First-principles data

InSb2Te4 in R-3m, #166 / r2SCAN+rVV10 / bulk modulus 34 GPa
PtAsS in P2_13, #198 / DFT (r2SCAN) / bulk modulus 132 GPa
FeCrSb4 in P2/m, #10 / DFT (r2SCAN) / bulk modulus 60 GPa
InPF6 in R-3m, #166 / DFT (r2SCAN) / bulk modulus 17 GPa
AlFeHf in Cmcm, #63 / DFT (r2SCAN) / bulk modulus 130 GPa
Zr2SiAs3 in P-4m2, #115 / DFT (PBEsol) / bulk modulus 125 GPa
ZnCu2SiTe2S2 in C2, #5 / r2SCAN+rVV10 / bulk modulus 73 GPa
Ga9Pt2Y3 in Immm, #71 / r2SCAN+rVV10 / bulk modulus 103 GPa
WMnPt6 in P4/mmm / DFT (r2SCAN) / bulk modulus 247 GPa
D022 Pd3Ta in I4/mmm, #139 / DFT (LDA) / bulk modulus 259 GPa
Gd3NCl6 in P-1, #2 / DFT (r2SCAN) / bulk modulus 35 GPa
Nd3BiO6 in Ia-3 / DFT (r2SCAN) / bulk modulus 130 GPa
Rb2O2 in Immm / DFT (r2SCAN) / bulk modulus 30 GPa
InSb3O6 in R-3, #148 / r2SCAN+rVV10 / bulk modulus 65 GPa
MgZr(BO3)2 in R-3 / r2SCAN+rVV10 / bulk modulus 154 GPa
pyrite-type platinum diphosphide in Pa-3, #205 / r2SCAN+rVV10 / bulk modulus 197 GPa
Ni2Pt3 in I4/mmm / DFT (r2SCAN) / bulk modulus 240 GPa
half-Heusler TiRhSb in F-43m / DFT (r2SCAN) / bulk modulus 155 GPa
Sn4Cu3CaO12 in Im-3, #204 / r2SCAN+U / bulk modulus 202 GPa
CuPd23Sb12Te12 in R3, #146 / DFT (r2SCAN) / bulk modulus 107 GPa
Sn2ZnY in P4/nmm, #129 / r2SCAN+rVV10 / bulk modulus 70 GPa
HgMoHf2 in P4/mmm, #123 / DFT (r2SCAN) / bulk modulus 138 GPa
BaRbPS4 in Pnma, #62 / r2SCAN+rVV10 / bulk modulus 24 GPa
Au2Mg in Cmcm, #63 / DFT (r2SCAN) / bulk modulus 109 GPa
double perovskite CoSr2TeO6 / DFT (r2SCAN) / bulk modulus 141 GPa
Zr3Th2Si4 in P2_1/c, #14 / DFT (r2SCAN) / bulk modulus 121 GPa
MgRh6Si3Sb in P-6m2 / DFT (r2SCAN) / bulk modulus 194 GPa
TaFeMn2O6 in R3, #146 / r2SCAN+U / bulk modulus 182 GPa
Bi3Au2Na3 in Cmcm, #63 / DFT (r2SCAN) / bulk modulus 35 GPa
Re2Fe2Ca3O12 in P1, #1 / DFT (r2SCAN) / bulk modulus 154 GPa
Zn4Cu7Ge in P-1, #2 / DFT (r2SCAN) / bulk modulus 136 GPa
VTaO5 in Pnma, #62 / r2SCAN+U / bulk modulus 124 GPa